DFT results

PBEsol predicts that HfSi2 (Cmcm) (C49 structure, axes c < a < b, in shear on (010) along [100], other stresses relaxed) has a true stress in shear at 24.5% strain of 9.83 GPa.
r2SCAN+rVV10 with PBEsol's Born charges and ε∞ gives a SrTiO3–SrHfO3 perovskite superlattice with (110) orientation (alternating 2 and 2 cation layers, stress-free, SG Pc (No. 7), pseudocubic a ≤ b, single-domain, T = 0 K, clamped lattice) (remark: this method missed its lab check; the cell is polar, so this may be a frozen ferroelectric's response; omits the quantum motion that keeps real SrTiO3 non-polar) an average static dielectric constant of 46.9, an out-of-plane static dielectric constant of 58.1, a static dielectric tensor component ε_aa of 55.9, a static ε_r along b of 55.9 and a static dielectric constant along c of 29.1.